Computed values

Formula  Space group  System  Method  Remark  Result
Ru₂CaP₂  I4/mmm  r2SCAN-relaxed structure  r2SCAN with spin–orbit coupling  -  product ρλ of resistivity and mean free path (constant mean free path, along a) 21.6 ×10⁻¹⁶ Ω m²; product ρλ of resistivity and mean free path (constant mean free path, along c) 14.5 ×10⁻¹⁶ Ω m²; product ρλ of resistivity and mean free path (constant mean free path, from the conductivity's mean over directions) 18.6 ×10⁻¹⁶ Ω m²
sudburyite (palladium antimonide)  P6₃/mmc  r2SCAN-relaxed structure  LAK  -  product ρλ of resistivity and mean free path (constant mean free path, along a) 10.6 ×10⁻¹⁶ Ω m²; product ρλ of resistivity and mean free path (constant mean free path, along c) 10.2 ×10⁻¹⁶ Ω m²; product ρλ of resistivity and mean free path (constant mean free path, from the conductivity's mean over directions) 10.5 ×10⁻¹⁶ Ω m²
NbSiAs  P4/nmm  r2SCAN-relaxed structure  LAK  -  product ρλ of resistivity and mean free path (constant mean free path, along a) 42.7 ×10⁻¹⁶ Ω m²; product ρλ of resistivity and mean free path (constant mean free path, along c) 50.3 ×10⁻¹⁶ Ω m²; product ρλ of resistivity and mean free path (constant mean free path, from the conductivity's mean over directions) 45.0 ×10⁻¹⁶ Ω m²
filled skutterudite Os₄LaP₁₂  -  r2SCAN-relaxed structure  HSE06  -  product ρλ of resistivity and mean free path (constant mean free path) 44.9 ×10⁻¹⁶ Ω m²
γ-titanium aluminide  P4/mmm  r2SCAN-relaxed structure  r²SCAN  -  product ρλ of resistivity and mean free path (constant mean free path, along a) 8.44 ×10⁻¹⁶ Ω m²; product ρλ of resistivity and mean free path (constant mean free path, along c) 10.7 ×10⁻¹⁶ Ω m²; product ρλ of resistivity and mean free path (constant mean free path, from the conductivity's mean over directions) 9.07 ×10⁻¹⁶ Ω m²
Cu₂LiSi  Fm3̄m  -  r2SCAN with spin–orbit coupling  not checked against measurements  product ρλ of resistivity and mean free path (constant mean free path) 9.11 ×10⁻¹⁶ Ω m²
hcp strontium  P6₃/mmc  r2SCAN-relaxed structure  r²SCAN  -  product ρλ of resistivity and mean free path (constant mean free path, along a) 35.4 ×10⁻¹⁶ Ω m²; product ρλ of resistivity and mean free path (constant mean free path, along c) 19.5 ×10⁻¹⁶ Ω m²; product ρλ of resistivity and mean free path (constant mean free path, from the conductivity's mean over directions) 27.8 ×10⁻¹⁶ Ω m²
NiSrGe  Pnma  r²SCAN meta-GGA geometry, axes labelled c, a, b from longest to shortest  LAK  -  product ρλ of resistivity and mean free path (constant mean free path, along a) 57.3 ×10⁻¹⁶ Ω m²; product ρλ of resistivity and mean free path (constant mean free path, along b) 19.7 ×10⁻¹⁶ Ω m²; product ρλ of resistivity and mean free path (constant mean free path, along c) 23.8 ×10⁻¹⁶ Ω m²; product ρλ of resistivity and mean free path (constant mean free path, from the conductivity's mean over directions) 27.2 ×10⁻¹⁶ Ω m²
Pd₆Ca₅Ge₆  Im3̄m  r2SCAN-relaxed structure  LAK  -  product ρλ of resistivity and mean free path (constant mean free path) 21.1 ×10⁻¹⁶ Ω m²
YNiSi3  Cmmm  r2SCAN structure, axes a < c < b  r2SCAN with spin–orbit coupling  -  product ρλ of resistivity and mean free path (constant mean free path, along a) 15.0 ×10⁻¹⁶ Ω m²; product ρλ of resistivity and mean free path (constant mean free path, along b) 49.5 ×10⁻¹⁶ Ω m²; product ρλ of resistivity and mean free path (constant mean free path, along c) 16.2 ×10⁻¹⁶ Ω m²; product ρλ of resistivity and mean free path (constant mean free path, from the conductivity's mean over directions) 20.2 ×10⁻¹⁶ Ω m²
Sc₄NCl₆  Pbam  r2SCAN-relaxed structure, c < a < b  LAK  -  product ρλ of resistivity and mean free path (constant mean free path, along a) 483 ×10⁻¹⁶ Ω m²; product ρλ of resistivity and mean free path (constant mean free path, along b) 490 ×10⁻¹⁶ Ω m²; product ρλ of resistivity and mean free path (constant mean free path, along c) 16.4 ×10⁻¹⁶ Ω m²; product ρλ of resistivity and mean free path (constant mean free path, from the conductivity's mean over directions) 46.2 ×10⁻¹⁶ Ω m²
InNiLa  P6̄2m  r2SCAN-relaxed structure  GGA-PBEsol  -  product ρλ of resistivity and mean free path (constant mean free path, along a) 21.9 ×10⁻¹⁶ Ω m²; product ρλ of resistivity and mean free path (constant mean free path, along c) 11.3 ×10⁻¹⁶ Ω m²; product ρλ of resistivity and mean free path (constant mean free path, from the conductivity's mean over directions) 16.7 ×10⁻¹⁶ Ω m²
nickel subsulfide  R32  r2SCAN-relaxed structure  LAK  -  product ρλ of resistivity and mean free path (constant mean free path, along a) 17.3 ×10⁻¹⁶ Ω m²; product ρλ of resistivity and mean free path (constant mean free path, along c) 17.5 ×10⁻¹⁶ Ω m²; product ρλ of resistivity and mean free path (constant mean free path, from the conductivity's mean over directions) 17.3 ×10⁻¹⁶ Ω m²
Hf9Ni11  I4/m  r2SCAN structure  r²SCAN  -  product ρλ of resistivity and mean free path (constant mean free path, along a) 22.7 ×10⁻¹⁶ Ω m²; product ρλ of resistivity and mean free path (constant mean free path, along c) 22.3 ×10⁻¹⁶ Ω m²; product ρλ of resistivity and mean free path (constant mean free path, from the conductivity's mean over directions) 22.6 ×10⁻¹⁶ Ω m²
ReYB₄  Pbam  r2SCAN-relaxed structure, c < a < b  r²SCAN  -  product ρλ of resistivity and mean free path (constant mean free path, along a) 20.7 ×10⁻¹⁶ Ω m²; product ρλ of resistivity and mean free path (constant mean free path, along b) 40.8 ×10⁻¹⁶ Ω m²; product ρλ of resistivity and mean free path (constant mean free path, along c) 25.8 ×10⁻¹⁶ Ω m²; product ρλ of resistivity and mean free path (constant mean free path, from the conductivity's mean over directions) 26.9 ×10⁻¹⁶ Ω m²
Al₃Os₂  I4/mmm  -  r²SCAN  not checked against measurements  product ρλ of resistivity and mean free path (constant mean free path, along a) 12.2 ×10⁻¹⁶ Ω m²; product ρλ of resistivity and mean free path (constant mean free path, along c) 40.4 ×10⁻¹⁶ Ω m²; product ρλ of resistivity and mean free path (constant mean free path, averaged over directions) 16.0 ×10⁻¹⁶ Ω m²
V₃B₂  P4/mbm  -  r²SCAN  not checked against measurements  product ρλ of resistivity and mean free path (constant mean free path, along a) 17.0 ×10⁻¹⁶ Ω m²; product ρλ of resistivity and mean free path (constant mean free path, along c) 10.0 ×10⁻¹⁶ Ω m²; product ρλ of resistivity and mean free path (constant mean free path, averaged over directions) 13.8 ×10⁻¹⁶ Ω m²
In₂IrBa  Cmcm  crystal structure from r2SCAN, cell edges a, c, b in order of increasing length  HSE06  -  product ρλ of resistivity and mean free path (constant mean free path, along a) 16.1 ×10⁻¹⁶ Ω m²; product ρλ of resistivity and mean free path (constant mean free path, along b) 34.8 ×10⁻¹⁶ Ω m²; product ρλ of resistivity and mean free path (constant mean free path, along c) 18.4 ×10⁻¹⁶ Ω m²; product ρλ of resistivity and mean free path (constant mean free path, from the conductivity's mean over directions) 20.7 ×10⁻¹⁶ Ω m²
SnAu₂Y₂  P4₂/mnm  r2SCAN-relaxed structure  r²SCAN  -  product ρλ of resistivity and mean free path (constant mean free path, along a) 41.3 ×10⁻¹⁶ Ω m²; product ρλ of resistivity and mean free path (constant mean free path, along c) 15.9 ×10⁻¹⁶ Ω m²; product ρλ of resistivity and mean free path (constant mean free path, from the conductivity's mean over directions) 27.0 ×10⁻¹⁶ Ω m²
Ta₉Ni₂S₆  P6̄2m  r2SCAN-relaxed structure  LAK  -  product ρλ of resistivity and mean free path (constant mean free path, along a) 143 ×10⁻¹⁶ Ω m²; product ρλ of resistivity and mean free path (constant mean free path, along c) 23.9 ×10⁻¹⁶ Ω m²; product ρλ of resistivity and mean free path (constant mean free path, from the conductivity's mean over directions) 53.7 ×10⁻¹⁶ Ω m²
CdAuCa  Pnma  r²SCAN meta-GGA geometry, axes labelled c, a, b from longest to shortest  r2SCAN with spin–orbit coupling  -  product ρλ of resistivity and mean free path (constant mean free path, along a) 21.4 ×10⁻¹⁶ Ω m²; product ρλ of resistivity and mean free path (constant mean free path, along b) 14.6 ×10⁻¹⁶ Ω m²; product ρλ of resistivity and mean free path (constant mean free path, along c) 20.6 ×10⁻¹⁶ Ω m²; product ρλ of resistivity and mean free path (constant mean free path, from the conductivity's mean over directions) 18.3 ×10⁻¹⁶ Ω m²
BaSb3  C2/m  r2SCAN structure, axes c < b < a  LAK  without dispersion, so weakly bound layers or chains may lie too far apart; its Fermi surface is small, so slight doping could change this greatly  product ρλ of resistivity and mean free path (constant mean free path, from the conductivity's mean over directions) 162 ×10⁻¹⁶ Ω m²
Ni₃Sb  Pmmn  crystal structure from r2SCAN, cell edges a, c, b in order of increasing length  HSE06  -  product ρλ of resistivity and mean free path (constant mean free path, along a) 6.72 ×10⁻¹⁶ Ω m²; product ρλ of resistivity and mean free path (constant mean free path, along b) 11.4 ×10⁻¹⁶ Ω m²; product ρλ of resistivity and mean free path (constant mean free path, along c) 8.51 ×10⁻¹⁶ Ω m²; product ρλ of resistivity and mean free path (constant mean free path, from the conductivity's mean over directions) 8.47 ×10⁻¹⁶ Ω m²
Ga₂Ir  Cmcm  crystal structure from r2SCAN, cell edges a, c, b in order of increasing length  GGA-PBEsol  -  product ρλ of resistivity and mean free path (constant mean free path, along a) 9.51 ×10⁻¹⁶ Ω m²; product ρλ of resistivity and mean free path (constant mean free path, along b) 59.4 ×10⁻¹⁶ Ω m²; product ρλ of resistivity and mean free path (constant mean free path, along c) 52.5 ×10⁻¹⁶ Ω m²; product ρλ of resistivity and mean free path (constant mean free path, from the conductivity's mean over directions) 21.3 ×10⁻¹⁶ Ω m²
In₃Lu₅  P6₃/mcm  r2SCAN-relaxed structure  HSE06  a lower, magnetic state may exist  product ρλ of resistivity and mean free path (constant mean free path, along a) 28.1 ×10⁻¹⁶ Ω m²; product ρλ of resistivity and mean free path (constant mean free path, along c) 22.3 ×10⁻¹⁶ Ω m²; product ρλ of resistivity and mean free path (constant mean free path, from the conductivity's mean over directions) 25.8 ×10⁻¹⁶ Ω m²
BaAu2Sn2  P4/nmm  r2SCAN structure  LAK  -  product ρλ of resistivity and mean free path (constant mean free path, along a) 12.8 ×10⁻¹⁶ Ω m²; product ρλ of resistivity and mean free path (constant mean free path, along c) 31.4 ×10⁻¹⁶ Ω m²; product ρλ of resistivity and mean free path (constant mean free path, from the conductivity's mean over directions) 15.9 ×10⁻¹⁶ Ω m²
Cd₂PdLa  Cmcm  crystal structure from r2SCAN, cell edges a, c, b in order of increasing length  r²SCAN  -  product ρλ of resistivity and mean free path (constant mean free path, along a) 14.3 ×10⁻¹⁶ Ω m²; product ρλ of resistivity and mean free path (constant mean free path, along b) 40.0 ×10⁻¹⁶ Ω m²; product ρλ of resistivity and mean free path (constant mean free path, along c) 25.0 ×10⁻¹⁶ Ω m²; product ρλ of resistivity and mean free path (constant mean free path, from the conductivity's mean over directions) 22.2 ×10⁻¹⁶ Ω m²
RhZn  Pm-3m  -  TASK  not checked against measurements  product ρλ of resistivity and mean free path (constant mean free path) 7.33 ×10⁻¹⁶ Ω m²
C15 CaAl₂  Fd3̄m  -  r2SCAN with spin–orbit coupling  not checked against measurements  product ρλ of resistivity and mean free path (constant mean free path) 11.7 ×10⁻¹⁶ Ω m²
Lu5Sn3  P63/mcm  r2SCAN structure  r²SCAN  -  product ρλ of resistivity and mean free path (constant mean free path, along a) 43.4 ×10⁻¹⁶ Ω m²; product ρλ of resistivity and mean free path (constant mean free path, along c) 31.5 ×10⁻¹⁶ Ω m²; product ρλ of resistivity and mean free path (constant mean free path, from the conductivity's mean over directions) 38.6 ×10⁻¹⁶ Ω m²
PtSbSe  P2₁3  r2SCAN-relaxed structure  r2SCAN with spin–orbit coupling  -  product ρλ of resistivity and mean free path (constant mean free path) 22.3 ×10⁻¹⁶ Ω m²
L21 ZnNi₂Ge  -  r2SCAN-relaxed structure  r2SCAN with spin–orbit coupling  -  product ρλ of resistivity and mean free path (constant mean free path) 7.19 ×10⁻¹⁶ Ω m²